FrCrSe2 (R-3m) | HSE | net magnetic moment μ 0.75 Bohr magnetons per atom